{"formula": "a-In–Ga–Zn–O with cation ratio In:Ga:Zn = 1:4:1", "case": "O atom (neighbours Ga at 1.81 Å (which has 5 O), Ga at 1.91 Å (5 O), Zn at 1.94 Å (5 O)), defect-free quenched configuration #4, spectral broadening 1 eV, measured ZnO peak used as the energy calibration standard", "xc": "r2SCAN with half a core hole", "remark": "not checked against measurements; a learned potential made the glass", "O K-edge XANES peak height (absolute cross section, peak 1 of 3) [Mb]": 0.79, "O K-edge XAS peak cross-section (peak 2 of 3) [Mb]": 1.14, "O K-edge absorption cross section at the 3rd of 3 peaks [Mb]": 1.05}
{"formula": "amorphous Ga-Zn oxide (Ga:Zn = 1:1)", "case": "O atom (neighbours Ga at 1.83 Å (which has 4 O), Zn at 1.94 Å (4 O), Zn at 2.01 Å (5 O); 1.5 Å from the defect) at an O vacancy (charge +2; the missing O was bonded to 4 Zn; nearest metals Zn at 1.8 Å, Zn at 2.1 Å, Zn at 2.4 Å, Zn at 2.5 Å and Ga at 3.0 Å), 1 eV broadening, energy scale calibrated to ZnO's measured peak", "xc": "LAK with a full core hole on r2SCAN geometries", "remark": "not checked against measurements; a learned potential made the glass", "O K-edge XANES peak height (absolute cross section, peak 1 of 4) [Mb]": 0.93, "O K-edge XAS peak cross-section (peak 2 of 4) [Mb]": 0.96, "O K-edge absorption cross section at the 3rd of 4 peaks [Mb]": 0.47, "σ_peak (O K-edge, peak 4 of 4) [Mb]": 0.48}